Simulation summary

| crystal | case | theory | remark | ¹⁷O quadrupolar coupling constant C_Q [MHz] | EFG asymmetry parameter η |
|---|---|---|---|---|---|
| a-InGaZnO₄ at a low density of 4.75 g/cm³ | O atom (bonded to 2 In and 1 Ga; 3.56 Å from the defect) at interstitial H (charge +1; as a hydroxyl; nearest metals Ga at 2.5 Å, Ga at 2.7 Å, In at 2.8 Å, Ga at 3.3 Å and Ga at 3.9 Å) | r2SCAN | such values missed their lab check; a learned potential made the glass; includes a lasting rearrangement of the glass | 6.03 | 0.38 |